Calculated properties

LAK on r²SCAN geometries predicts that a metal with a share of the trapped electrons at interstitial H (charge -1; with two electrons trapped on metals) in amorphous InGaZnO4 (cooled at 3 K/ps) (remark: such values missed their lab check; a learned potential made the glass; some sites may ionize in a larger cell; most sites include a lasting rearrangement of the glass; most sites are probably less stable than at charge +1) has a highest gallium-71 quadrupolar coupling magnitude C_Q across 10 sites where the atom is gallium of 29.9 MHz and a 1σ width of the distribution of ⁷¹Ga quadrupolar coupling magnitudes C_Q over 10 sites where that atom is gallium of 6.7 MHz.